Simulation summary

Ta2CrRe in Fm-3m by r2SCAN => bulk elastic modulus 245 GPa
Sc3ZrN3 in I-43m, interstitial N by r2SCAN => N binding energy (one added atom) 4.53 eV, V(host + one N atom) − V(host) -0.9 Å^3, Δμ_tot of the cell upon incorporation of a single N atom 0.00 μ_B
PdAs₂O₆ (palladium metaarsenate) in P3̄1m, (101̄1) surface by r2SCAN => surface energy σ 1.08 J m-2
N4 Y3 Zr2 in P3̄m1 by r²SCAN+rVV10 => mean atomic volume 15.1 A^3/atom
As4 Cd2 Ge1 in Pnma by r2SCAN => modulus of rigidity 22 GPa, E-modulus 58 GPa
In1 Sb2 Se1 in P4/mmm by PBEsol => bulk elastic modulus 61 GPa
Br1 O1 Tm1(001) surface in P4/nmm by r²SCAN+rVV10 (remark: 4f levels left out) => E_vac − E_CBM (semilocal DFT) 2.52 eV, ionisation energy I at the semilocal level 7.31 eV
Ge1 Hg1 Rb2 Te4 in I4̄2m by r²SCAN+rVV10 => mean atomic volume 34.8 A^3/atom
Al1 Pt1 Ti1 in P6₃/mmc by r2SCAN => maximum on-site magnetic moment 0.40 μ_B, μ_0M 0.00 T, spin polarization ratio at the Fermi energy (absolute value) 0.00 %, energy change from FM to the most stable non-FM ordering -5 meV per magnetic atom
Bi1 Lu1 Te3 in R3m by r²SCAN+rVV10 => volumetric mass density 7.52 g/cm3, decomposition energy (negative if stable) 23 meV per atom, cohesive energy 3.79 eV/atom
Fe3GaGe2 in P6/mmm by r2SCAN => maximum on-site magnetic moment 2.24 μ_B, μ_0M 0.00 T, spin polarization ratio at the Fermi energy (absolute value) 0.00 %, energy change from FM to the most stable non-FM ordering -39 meV per magnetic atom
Al2 Mg2 O15 Ti5 in C2/m by r2SCAN => bulk elastic modulus 182 GPa